an O vacancy near the interface of amorphous SiO2 on amorphous InGaZnO4, 2.2 Å into the amorphous InGaZnO4 from interface 2, total charge 0, reaction: the O vacancy + H2 → 2 H on its cations / r²SCAN + transition-state theory with a kT/h prefactor (remark: one path at one site in one model; an end point may not be fully relaxed; not checked against measurements) / log10 kf (kf in s⁻¹, ZPE-corrected) at 125 °C 3.4 / log10 kf (kf in s⁻¹, ZPE-corrected) at 400 °C 7.5
Si dangling bond (O_3≡Si•) near the nitrided SiO2/Si(001) interface, 5.8 Å into the amorphous SiO2 from interface 1, total charge 0, reaction: Si• + H2 → Si-H + H / r²SCAN + transition-state theory with a kT/h prefactor (remark: one path at one site in one model; the same calculation in HSE06 missed its lab check) / log10 kf (kf in s⁻¹, ZPE-corrected) at 125 °C 10.2 / log10 kf (kf in s⁻¹, ZPE-corrected) at 400 °C 11.5
an As dangling bond (backed by one As, one Ga and one In) near the interface of Al2O3 on As-terminated In0.5Ga0.5As(001), 1.3 Å into the In0.5Ga0.5As from interface 1, the upper As-terminated (001) face of In0.5Ga0.5As against Al2O3, total charge 0, reaction: As-H + H2O → As-OH + H2 / r²SCAN + transition-state theory with a kT/h prefactor (remark: one path at one site in one model; an end point may not be fully relaxed; more than one step, with one saddle converged; not checked against measurements) / log10 kf (kf in s⁻¹, ZPE-corrected) at 125 °C -5.3 / log10 kf (kf in s⁻¹, ZPE-corrected) at 400 °C 2.4
intact Hf–O bond near the amorphous HfO2/amorphous In2O3 interface, 2.0 Å into the amorphous HfO2 from interface 1, total charge 0, reaction: Hf-O + H2 → Hf-H + H-O / HISS + transition-state theory with a kT/h prefactor (remark: one path at one site in one model; an end point may not be fully relaxed; more than one step, with one saddle converged; not checked against measurements) / log10 kf (kf in s⁻¹, ZPE-corrected) at 125 °C -1.5 / log10 kf (kf in s⁻¹, ZPE-corrected) at 400 °C 4.6
near-interface Ge dangling bond with three Ge back-bonds at GeO2/Ge(001), 1.5 Å into the Ge from interface 2, total charge 0, reaction: Ge-H → H in one of that atom's back bonds / RPBE + transition-state theory with a kT/h prefactor (remark: one path at one site in one model; not checked against measurements) / log10 kf (kf in s⁻¹, ZPE-corrected) at 125 °C 2.5 / log10 kf (kf in s⁻¹, ZPE-corrected) at 400 °C 7.0 / log10 of the ZPE-corrected reverse rate constant in s⁻¹ at 125 °C 9.1 / log10 of the ZPE-corrected reverse rate constant in s⁻¹ at 400 °C 10.9
V_O near the a-HfO2/a-InGaZn4O7 interface, 0.9 Å into the amorphous InGaZn4O7 from interface 2, total charge 0, reaction: the O vacancy + H2 → 2 H on its cations / r²SCAN+rVV10 + transition-state theory with a kT/h prefactor (remark: one path at one site in one model; more than one step, with one saddle converged; not checked against measurements) / log10 kf (kf in s⁻¹, ZPE-corrected) at 125 °C 9.6 / log10 kf (kf in s⁻¹, ZPE-corrected) at 400 °C 11.2 / log10 of the ZPE-corrected reverse rate constant in s⁻¹ at 125 °C 4.6 / log10 of the ZPE-corrected reverse rate constant in s⁻¹ at 400 °C 8.2
dangling bond on a silicon atom with two Si and one O nearest neighbors, in the vicinity of the Al2O3/Si(001) interface, 0.6 Å into the Si from interface 1, the upper (001) face of Si against Al2O3, total charge 0, reaction: Si• + HF → Si-F + H / r²SCAN+rVV10 + transition-state theory with a kT/h prefactor (remark: one path at one site in one model; a route with other bond changes is lower; the released atom ends up bonded, not free; not checked against measurements) / log10 kf (kf in s⁻¹, ZPE-corrected) at 125 °C -3.9 / log10 kf (kf in s⁻¹, ZPE-corrected) at 400 °C 3.2 / log10 of the ZPE-corrected reverse rate constant in s⁻¹ at 125 °C -8.0 / log10 of the ZPE-corrected reverse rate constant in s⁻¹ at 400 °C 0.8
V_O near the a-HfO2/a-In3GaZn2O8 interface, 2.0 Å into the amorphous HfO2 from interface 1, total charge +2, reaction: H in the O vacancy + H on a nearby anion → the vacancy + H2 / r²SCAN + transition-state theory with a kT/h prefactor (remark: one path at one site in one model; not checked against measurements) / log10 kf (kf in s⁻¹, ZPE-corrected) at 125 °C 7.7 / log10 kf (kf in s⁻¹, ZPE-corrected) at 400 °C 10.1 / log10 of the ZPE-corrected reverse rate constant in s⁻¹ at 125 °C 10.2 / log10 of the ZPE-corrected reverse rate constant in s⁻¹ at 400 °C 11.5
intact Ga–O bond near the amorphous HfO2/amorphous InGaZnO4 interface, 1.4 Å into the amorphous InGaZnO4 from interface 1, total charge 0, reaction: among the atoms of Ga-O + HF, a step that breaks Ga-O, In-O, In-O, In-O, In-F, In-O, In-O, Zn-O, Zn-O, O-Hf, O-Hf and Hf-O and forms Ga-F, Ga-O, Ga-O, Ga-O, In-O, In-O, In-O, In-O, Zn-O, O-Hf, Hf-O, Hf-O and Hf-H / r²SCAN + transition-state theory with a kT/h prefactor (remark: one path at one site in one model; a more direct path may be much lower; may include a change elsewhere in the stack; not checked against measurements) / log10 kf (kf in s⁻¹, ZPE-corrected) at 125 °C -4.0 / log10 kf (kf in s⁻¹, ZPE-corrected) at 400 °C 3.1 / log10 of the ZPE-corrected reverse rate constant in s⁻¹ at 125 °C 10.6 / log10 of the ZPE-corrected reverse rate constant in s⁻¹ at 400 °C 11.8
O vacancy near the interface of amorphous Al2O3 on bixbyite In2O3(001), 7.2 Å into the bixbyite In2O3 from interface 2, total charge +1, reaction: H in the O vacancy → the vacancy + H on a nearby anion / r²SCAN + transition-state theory with a kT/h prefactor (remark: one path at one site in one model; may include a change elsewhere in the stack; an end point may not be fully relaxed; not checked against measurements) / log10 kf (kf in s⁻¹, ZPE-corrected) at 125 °C -4.5 / log10 kf (kf in s⁻¹, ZPE-corrected) at 400 °C 2.9 / log10 of the ZPE-corrected reverse rate constant in s⁻¹ at 125 °C 6.9 / log10 of the ZPE-corrected reverse rate constant in s⁻¹ at 400 °C 9.6
Si dangling bond with two N and one O back bonds near the Si(001)/Si4O5N2 interface, 4.1 Å into the amorphous Si4O5N2 from interface 1, total charge 0, reaction: Si-F + H2O → Si-OH + HF / RPBE + transition-state theory with a kT/h prefactor (remark: one path at one site in one model; an end point may not be fully relaxed; not checked against measurements) / log10 kf (kf in s⁻¹, ZPE-corrected) at 125 °C -6.5 / log10 kf (kf in s⁻¹, ZPE-corrected) at 400 °C 1.6
a Si dangling bond (backed by three N) near the interface of Si3N4 on the polar faces of GaN, 1.0 Å into the amorphous Si3N4 from interface 2, the N face, (000-1), of GaN against Si3N4, total charge 0, reaction: Si-H → bare Si + H on a nearby anion / HSE06 + transition-state theory with a kT/h prefactor (remark: one path at one site in one model; the bonds that change differ from those named; not checked against measurements) / log10 kf (kf in s⁻¹, ZPE-corrected) at 125 °C -10.4 / log10 kf (kf in s⁻¹, ZPE-corrected) at 400 °C -0.7 / log10 of the ZPE-corrected reverse rate constant in s⁻¹ at 125 °C 6.2 / log10 of the ZPE-corrected reverse rate constant in s⁻¹ at 400 °C 9.2
near-interface Si dangling-bond defect (two Ge neighbors, one Si neighbor) in HfO2/SiO2/strained Si0.75Ge0.25(001) (lattice-matched in plane to Si), 0.6 Å into the Si0.75Ge0.25 from interface 4, the lower (001) face of Si0.75Ge0.25 against SiO2, total charge 0, reaction: Si-H → bare Si + H on a nearby anion / r²SCAN + transition-state theory with a kT/h prefactor (remark: one path at one site in one model; the same calculation in HSE06 missed its lab check) / log10 kf (kf in s⁻¹, ZPE-corrected) at 125 °C -17.3 / log10 kf (kf in s⁻¹, ZPE-corrected) at 400 °C -4.7
O vacancy near the interface of monoclinic-phase ZrO2(001) on an amorphous SiO2 layer, 0.7 Å into the monoclinic ZrO2 from interface 1, total charge +1, reaction: H in the O vacancy → the vacancy + H on a nearby anion / HSE06 + transition-state theory with a kT/h prefactor (remark: one path at one site in one model; not checked against measurements) / log10 kf (kf in s⁻¹, ZPE-corrected) at 125 °C -21.0 / log10 kf (kf in s⁻¹, ZPE-corrected) at 400 °C -6.9
vacant O site near the interface of the HfO2/SiO2 stack on the (001) face of Si, 2.6 Å into the amorphous SiO2 from interface 1, the upper (001) face of Si against SiO2, total charge 0, reaction: among the atoms of Si-Si + HF, a step that breaks F-H and forms Hf-O, O-Hf, Si-H and Si-F / RPBE + transition-state theory with a kT/h prefactor (remark: one path at one site in one model; a more direct path may be much lower; the reactants have a lower arrangement; not checked against measurements) / log10 kf (kf in s⁻¹, ZPE-corrected) at 125 °C 6.5 / log10 kf (kf in s⁻¹, ZPE-corrected) at 400 °C 9.3
O dangling bond (backed by one Si) near the interface of SiO2 on the polar faces of 4H-SiC, 3.3 Å into the amorphous SiO2 from interface 1, the Si face, (0001), of 4H-SiC against SiO2, total charge 0, reaction: O-H → bare O + H in a nearby bond / RPBE + transition-state theory with a kT/h prefactor (remark: one path at one site in one model; the bonds that change differ from those named; not checked against measurements) / log10 kf (kf in s⁻¹, ZPE-corrected) at 125 °C -15.6 / log10 kf (kf in s⁻¹, ZPE-corrected) at 400 °C -3.7 / log10 of the ZPE-corrected reverse rate constant in s⁻¹ at 125 °C 4.9 / log10 of the ZPE-corrected reverse rate constant in s⁻¹ at 400 °C 8.4
O vacancy near the interface of amorphous HfO2 on one-layer MoS2, 3.1 Å into the amorphous HfO2 from interface 1, total charge +1, reaction: H in the O vacancy → the vacancy + H on a nearby anion / HISS + transition-state theory with a kT/h prefactor (remark: one path at one site in one model; not checked against measurements) / log10 kf (kf in s⁻¹, ZPE-corrected) at 125 °C -20.1 / log10 kf (kf in s⁻¹, ZPE-corrected) at 400 °C -6.4
Si dangling bond (backed by three O) near the interface of nitrided SiO2 on Si0.75Ge0.25(110) strained to Si, 6.1 Å into the amorphous SiO2 from interface 1, total charge 0, reaction: Si• + H2 → Si-H + H / LC-ωPBE + transition-state theory with a kT/h prefactor (remark: one path at one site in one model; the same calculation in HSE06 missed its lab check) / log10 kf (kf in s⁻¹, ZPE-corrected) at 125 °C 7.8 / log10 kf (kf in s⁻¹, ZPE-corrected) at 400 °C 10.1 / log10 of the ZPE-corrected reverse rate constant in s⁻¹ at 125 °C 10.6 / log10 of the ZPE-corrected reverse rate constant in s⁻¹ at 400 °C 11.8
intact Zn–O bond near the amorphous Al2O3/amorphous InGa3Zn2O8 interface, 0.5 Å into the amorphous InGa3Zn2O8 from interface 2, total charge 0, reaction: among the atoms of Zn-O + H2O, a step that breaks O-Al, Al-O and O-H and forms In-O, O-Al and O-H / r²SCAN + transition-state theory with a kT/h prefactor (remark: one path at one site in one model; a more direct path may be much lower; not checked against measurements) / log10 kf (kf in s⁻¹, ZPE-corrected) at 125 °C 7.4 / log10 kf (kf in s⁻¹, ZPE-corrected) at 400 °C 9.9 / log10 of the ZPE-corrected reverse rate constant in s⁻¹ at 125 °C 10.3 / log10 of the ZPE-corrected reverse rate constant in s⁻¹ at 400 °C 11.6
a regular In-O bond near the interface of amorphous Al2O3 on amorphous InGaZnO4, 3.3 Å into the amorphous InGaZnO4 from interface 2, total charge 0, reaction: In-O + H2 → In-H + H-O / HSE06 + transition-state theory with a kT/h prefactor (remark: one path at one site in one model; may include a change elsewhere in the stack; not checked against measurements) / log10 kf (kf in s⁻¹, ZPE-corrected) at 125 °C 0.5 / log10 kf (kf in s⁻¹, ZPE-corrected) at 400 °C 5.8
a Ga dangling bond (backed by three N) near the interface of Al2O3 on Al0.25Ga0.75N(0001), 0.9 Å into the Al0.25Ga0.75N from interface 1, the Ga face, (0001), of Al0.25Ga0.75N against Al2O3, total charge 0, reaction: Ga• + H2 → Ga-H + H / HISS + transition-state theory with a kT/h prefactor (remark: one path at one site in one model; not checked against measurements) / log10 kf (kf in s⁻¹, ZPE-corrected) at 125 °C 6.3 / log10 kf (kf in s⁻¹, ZPE-corrected) at 400 °C 9.2
twofold-coordinated N with a dangling bond (bonded to two Si) near the Si2N2O/Si(001) interface, 4.7 Å into the amorphous Si2N2O from interface 2, total charge 0, reaction: N-H + H′2 → N-H′ + HH′ / HSE06 + transition-state theory with a kT/h prefactor (remark: one path at one site in one model; not checked against measurements) / log10 kf (kf in s⁻¹, ZPE-corrected) at 125 °C -20.9 / log10 kf (kf in s⁻¹, ZPE-corrected) at 400 °C -6.9 / log10 of the ZPE-corrected reverse rate constant in s⁻¹ at 125 °C -20.9 / log10 of the ZPE-corrected reverse rate constant in s⁻¹ at 400 °C -6.8
N vacancy close to the Si3N4/Al0.25Ga0.75N interface for the two polar orientations of Al0.25Ga0.75N, 3.9 Å into the Al0.25Ga0.75N from interface 1, the metal face, (0001), of Al0.25Ga0.75N against Si3N4, total charge +2, reaction: H in the N vacancy → the vacancy + H on a nearby anion / r²SCAN + transition-state theory with a kT/h prefactor (remark: one path at one site in one model; not checked against measurements) / log10 kf (kf in s⁻¹, ZPE-corrected) at 125 °C -14.7 / log10 kf (kf in s⁻¹, ZPE-corrected) at 400 °C -3.2
Si₂Ge-back-bonded Ge dangling bond near the interface of SiO2 with strain-free Si0.25Ge0.75(001), 1.4 Å into the Si0.25Ge0.75 from interface 1, total charge 0, reaction: Ge• + H2O → Ge-OH + H / r²SCAN + transition-state theory with a kT/h prefactor (remark: one path at one site in one model; the released atom ends up bonded, not free; not checked against measurements) / log10 kf (kf in s⁻¹, ZPE-corrected) at 125 °C -2.8 / log10 kf (kf in s⁻¹, ZPE-corrected) at 400 °C 3.9 / log10 of the ZPE-corrected reverse rate constant in s⁻¹ at 125 °C 2.0 / log10 of the ZPE-corrected reverse rate constant in s⁻¹ at 400 °C 6.7
V_O near the a-Al2O3/a-In3GaZn2O8 interface, 5.1 Å into the amorphous Al2O3 from interface 2, total charge 0, reaction: the O vacancy + H2 → 2 H on its cations / r²SCAN+rVV10 + transition-state theory with a kT/h prefactor (remark: one path at one site in one model; not checked against measurements) / log10 kf (kf in s⁻¹, ZPE-corrected) at 125 °C 1.9 / log10 kf (kf in s⁻¹, ZPE-corrected) at 400 °C 6.6 / log10 of the ZPE-corrected reverse rate constant in s⁻¹ at 125 °C -5.6 / log10 of the ZPE-corrected reverse rate constant in s⁻¹ at 400 °C 2.2
SiO2 on Si0.5Ge0.5(001) strained to Si, Si dangling bond (backed by two Si and one Ge, a centre of the Pb family) near the interface, 0.9 Å into the Si0.5Ge0.5 from interface 1, total charge 0, reaction: Si• + H2 → Si-H + H / r²SCAN+rVV10 + transition-state theory with a kT/h prefactor (remark: one path at one site in one model; the released atom ends up bonded, not free; the reactants have a lower arrangement; the same calculation in HSE06 missed its lab check) / log10 kf (kf in s⁻¹, ZPE-corrected) at 125 °C 1.1 / log10 kf (kf in s⁻¹, ZPE-corrected) at 400 °C 6.1
N DB with three Ga back bonds near the SiO2/GaN interfaces on the polar faces, 1.0 Å into the GaN from interface 2, the N face, (000-1), of GaN against SiO2, total charge 0, reaction: among the atoms of N-H + H′2, a step that breaks H-H and forms N-H and Si-H / RPBE + transition-state theory with a kT/h prefactor (remark: one path at one site in one model; a more direct path may be much lower; not checked against measurements) / log10 kf (kf in s⁻¹, ZPE-corrected) at 125 °C 1.6 / log10 kf (kf in s⁻¹, ZPE-corrected) at 400 °C 6.5 / log10 of the ZPE-corrected reverse rate constant in s⁻¹ at 125 °C 6.2 / log10 of the ZPE-corrected reverse rate constant in s⁻¹ at 400 °C 9.2